Calculated properties

intermediate in the aqueous cleavage of the Si-O bond of Si(OH)-O at a corner of the cage Si4O6, whose other corners bear H (a cluster model of SiO2) by HF, 3 further explicit waters, etchant at 1 mol/L, associative path; at this point: adduct; B3LYP-D4/C-PCM; silicon–oxygen separation along the bond to the leaving group 1.695 Å; Si–F bond distance (new bond) 1.714 Å; angle θ between the newly formed bond and the bond to the leaving group (LG) 90 deg
polar o-phase (Pca21) Hf$_{0.5}$Zr$_{0.5}$O$_2$ (111) film with 5 layers of metal ions and vacuum on both sides, c-axis polarization, alternating hafnium and zirconium planes, uptake of 2 OH⁻ per 45 Å² on the positive face and as many H⁺ on the negative face; r2SCAN+rVV10 (remark: not checked against measurements; it may have no barrier to the lower form; sensitive to the arrangement of H; only metastable; the k-mesh can miss a band edge); surface ionization energy at the positive end of the polarization 5.77 eV; ionisation potential at the negatively polarised face 5.49 eV; electron affinity (positive polarization face) 1.57 eV; electron affinity (negative polarization face) 1.30 eV; computed VBM–CBM gap (counting any surface states) 4.2 eV
(Nd, H) co-doped anatase TiO$_2$ (1 Nd_Ti + 1 H_i in 8 f.u.), relaxed to zero stress, lowest-energy configuration sampled, SG P1; r2SCAN+rVV10 (remark: not checked against measurements; 4f levels left out); computed VBM–CBM gap 2.8 eV
In$_2$O$_3$ in the amorphous phase, O atom (bonded to 3 In at 2.06 to 2.17 Å), defect-free, melt-quenched sample 3; DFT-r2SCAN (remark: such values missed their lab check; a learned potential made the glass); nuclear quadrupole coupling constant C_Q of ¹⁷O 2.56 MHz; electric-field-gradient (EFG) asymmetry η 0.70
rock-salt MgO, Zr$_{\mathrm{Mg}}$; DFT-HSE06; maximum stable charge state 2 e; lower limit of the stable charge states 0.00 e
In$_2$O$_3$ (Ia-3) doped with tantalum to 9.5×10²⁰ cm⁻³ (3.12% of the indium sites), dopants: neutral and periodic, site neighbors: 6 O, lattice: undoped r2SCAN, site symmetry: 2, SOC: off; LAK on r2SCAN geometries (remark: the same calculation in HSE06 missed its lab check; another form is close in energy, and other methods may prefer it); computed shift in bandgap energy from the undoped to the doped crystal (host-like band edges) 0.068 eV
RuAl (CsCl structure) Σ3 (112)[1$\bar{1}$0] STGB containing Zn substituted for Al, solute coverage 1.15 atoms/nm²; LAK + Landauer transport (remark: the same calculation in r2SCAN missed its lab check on pure metals' clean boundaries; may not be converged); additional specific resistance due to the solute 0.025 fΩ m²; areal resistance 0.722 fΩ m²; average reflection probability R 49.6 %; G/A (Landauer) 0.6870 ×10¹⁵ S/m²
otherwise H-covered Si(110), reaction SiH3* + H* → SiH2* + H2(g) (elimination from an adsorbed fragment; the group's H leaves with the other site's H) at two bonded surface atoms (Ge-SiH3 and Ge-H), 1.25 nm² cell; r2SCAN+rVV10 (remark: not checked against measurements); energy change of reaction to the separated products at the most favorable site identified 1.53 eV
BH adsorbed on the Co(0001) surface; r2SCAN+rVV10//rev-vdW-DF2 (remark: the same calculation in rev-vdW-DF2 missed its lab check); formation energy ΔE$_f$ with respect to gaseous BH$_3$ and H$_2$ -1.02 eV
CoSi$_2$ in No. 225, freestanding 1.84-nm-thick (111)-oriented thin film, 18 atomic layers, Si termination top and bottom, bulk-truncated d$_{12}$(Si–Co) = 0.77 Å, ordered H adatoms (8.2 nm⁻²) on the top face only, 300 K, I ∥ [1$\bar{2}$1]; DFT-r2SCAN (remark: not checked against measurements); ballistic conductance per unit width for a Fermi level shift of -0.2 eV 17.2 G₀/nm; ballistic conductance per unit width for a Fermi level shift of -0.1 eV 16.3 G₀/nm; ballistic conductance per unit width for a Fermi level shift of +0.1 eV 15.3 G₀/nm; ballistic conductance per unit width for a Fermi level shift of +0.2 eV 14.3 G₀/nm
gaseous Mo(CO)5(OH2)⁺, cation of: aquapentacarbonylmolybdenum; ωB97M-V//ωB97X-D3(BJ); lowest-energy spin multiplicity 2
amorphous InGaZnO_x (In/Ga/Zn molar ratio 5/1/6), O atom (bonded to 4 Zn; 3.14 Å from the defect) at interstitial H (charge +1; as a hydroxyl; nearest metals Zn at 2.4 Å, Zn at 2.4 Å, In at 2.5 Å, Zn at 2.8 Å and In at 2.9 Å); HSE06 on r2SCAN geometries (remark: such values missed their lab check; a learned potential made the glass; the sign means little, as η is near 1); nuclear quadrupole coupling constant C_Q of ¹⁷O 2.36 MHz